1.5×10²¹ cm⁻³ Tl-doped Si3Ge (P-4m2 host, Ge-site dopant fraction 12.5%) (chemically ordered alloy, periodic neutral impurities, r2SCAN lattice of the undoped host, spin-orbit coupling neglected) was studied in LAK on r²SCAN geometries (remark: not checked against measurements; the band is ill-defined at some k-points), where its unfolded-band spectral weight at kF equals 62 %, its thallium admixture in the band at the Fermi energy equals 14 % and its contribution of the replaced host atom to the band at the Fermi surface before doping equals 4.2 %.
Within r²SCAN, 1.4×10²¹ cm⁻³ Cd-doped GaAlAs2 (P-4m2 host, Al-site dopant fraction 12.5%) (chemically ordered alloy, periodic neutral impurities, r2SCAN lattice of the undoped host, spin-orbit coupling neglected) (remark: not checked against measurements) is found to have an unfolded-band spectral weight at kF of 67 %, a cadmium admixture in the band at the Fermi energy of 6.8 % and a contribution of the replaced host atom to the band at the Fermi surface before doping of 1.1 %.
c-ZnS:Cl (F-43m) with Cl_S on 6.25% of S sites, 1.6×10²¹ cm⁻³ (regularly spaced neutral dopants, constrained to the pristine r2SCAN cell, no SO coupling) was studied in LAK on r²SCAN geometries (remark: not checked against measurements), where its unfolded-band spectral weight at kF equals 67 %, its chlorine admixture in the band at the Fermi energy equals 6.5 % and its contribution of the replaced host atom to the band at the Fermi surface before doping equals 3.3 %.
Within r²SCAN on r²SCAN+rVV10 geometries, 2H-MoS2:N (P63/mmc, [N] = 7.7×10²⁰ cm⁻³, 2.08% of S sites) (neutral dopants periodically arranged in the layered bulk, cell fixed to the undoped r2SCAN+rVV10 one, spin-orbit interaction omitted) (remark: not checked against measurements) is found to have an unfolded-band spectral weight at kF of 55 %, a nitrogen admixture in the band at the Fermi energy of 11 % and a contribution of the replaced host atom to the band at the Fermi surface before doping of 0.7 %.